Computed values

When Ag$_2$BaS$_2$ [I4$_1$/amd] is calculated with r2SCAN and r2SCAN+rVV10, the maximum polar-mode LO frequency ω$_{LO}$ is 357 cm⁻¹.
When SnInCuSe$_4$ [I-4] is calculated with r2SCAN+rVV10 and r2SCAN (remark: signs depend on the cell's orientation), the d14 coefficient is -5.3 pC/N, the d15 coefficient is 5.0 pC/N, the d31 coefficient is 4.2 pC/N and the d36 coefficient is -10.3 pC/N.
When MgMnSe2 [P-4m2] is calculated with HSE06 hybrid DFT, the electronic contribution to the dielectric constant is 4.79, the refractive index (RI) is 2.19, the n$_{max}$ − n$_{min}$ is 0.023, the R (below E$_g$) is 0.139 and the electronic polarisability is 13.5 Å³ per formula unit.
When Cu$_6$GeMoS$_8$ [P6$_3$mc] is calculated with r2SCAN meta-GGA, the averaged Cu self-IFC is 81 N/m, the averaged Ge self-IFC is 225 N/m, the averaged Mo self-IFC is 443 N/m and the averaged S self-IFC is 163 N/m.
We ran r2SCAN+U on Ge$_2$V$_2$O$_7$ [C2/c] (evaluated at temperature T = 300 K) and found that its third- to second-order force ratio F$_3$/F$_2$ in percent at classical thermal displacements is 16, its four-phonon percentage of the total scattering rate of heat-carrying phonons is 21 and its tunnelling contribution as a percentage of thermal conductivity is 9.
We ran r2SCAN+rVV10 on Cr$_4$SrSe$_8$ [R-3m] (evaluated at temperature T = 300 K) and found that its median phonon MFP for thermal transport is 28 nm, its median v$_g$ (heat carriers) is 2.0 km s⁻¹ and its median phonon scattering time for heat-carrying modes is 13 ps.
We ran r2SCAN + SOC on Al2SiO [I-42d] (remark: The undoped crystal's own electrons and holes change the coefficient by 10 μV/K or more up to 10²⁰ per cm³ at 300 K, up to 10²¹ at 600 K and up to 10²¹ at 900 K, and the second set's often at heavier doping and lower temperature too. Those values hang on the overlap, and on giving electrons and holes the same relaxation time. r2SCAN can close a real gap. HSE06 gives these bands no gap) and found that its S (undoped, τ ∝ 1/DOS, 300 K) is -12 μV K⁻¹, its S (undoped, τ ∝ 1/DOS, 600 K) is -33 μV K⁻¹ and its S (undoped, τ ∝ 1/DOS, 900 K) is -36 μV K⁻¹.
When valence-band holes in ordered CdTe$_{0.75}$S$_{0.25}$ [Pmm2] is calculated with r2SCAN + SOC (remark: The undoped crystal's own electrons and holes change the coefficient by 10 μV/K or more up to 10¹⁸ per cm³ at 900 K, and the second set's often at heavier doping and lower temperature too. Those values hang on the gap, and on giving electrons and holes the same relaxation time. r2SCAN usually makes a gap too narrow. HSE06 gives these bands a gap of 1.15 eV), the Seebeck coefficient at 300 K and a carrier concentration of 1e+18 cm⁻³ is 423 μV K⁻¹, the Seebeck coefficient at 300 K and a carrier concentration of 1e+19 cm⁻³ is 242 μV K⁻¹, the Seebeck coefficient at 300 K and a carrier concentration of 1e+20 cm⁻³ is 111 μV K⁻¹ and the Seebeck coefficient at 300 K and a carrier concentration of 1e+21 cm⁻³ is 26 μV K⁻¹.
When conduction electrons in AlI$_3$O$_9$ [P6$_3$] is calculated with HSE06 + SOC, the Seebeck coefficient at 600 K and a carrier concentration of 1e+18 cm⁻³ is -632 μV K⁻¹, the Seebeck coefficient at 600 K and a carrier concentration of 1e+19 cm⁻³ is -435 μV K⁻¹, the Seebeck coefficient at 600 K and a carrier concentration of 1e+20 cm⁻³ is -247 μV K⁻¹ and the Seebeck coefficient at 600 K and a carrier concentration of 1e+21 cm⁻³ is -99 μV K⁻¹.
We ran r2SCAN+U and HSE06 on Zn$_3$V$_4$P$_6$O$_{24}$ [P-1] and found that its electronic contribution to the dielectric constant is 3.28, its lattice contribution to the static dielectric constant is 6.18, its refractive index (RI) is 1.81, its n$_{max}$ − n$_{min}$ is 0.046, its R (below E$_g$) is 0.083 and its electronic polarisability is 42.0 Å³ per formula unit.
When electrons in Y2Ti4O11 [C2/c] is calculated with r2SCAN + SOC (remark: The electrons are so heavy that they may hop rather than move in bands, which the calculation assumes), the Seebeck coefficient at 600 K and a carrier concentration of 1e+18 cm⁻³ is -808 μV K⁻¹, the Seebeck coefficient at 600 K and a carrier concentration of 1e+19 cm⁻³ is -609 μV K⁻¹, the Seebeck coefficient at 600 K and a carrier concentration of 1e+20 cm⁻³ is -411 μV K⁻¹ and the Seebeck coefficient at 600 K and a carrier concentration of 1e+21 cm⁻³ is -210 μV K⁻¹.
We ran r2SCAN+rVV10 on ZnBiO$_2$F [P4mm] (evaluated at temperature T = 300 K) and found that its lattice thermal conductivity along the a axis within a single 100 nm grain is 4.2 W m⁻¹ K⁻¹, its lattice thermal conductivity along the b axis within a single 100 nm grain is 4.2 W m⁻¹ K⁻¹ and its lattice thermal conductivity along the c axis within a single 100 nm grain is 1.2 W m⁻¹ K⁻¹.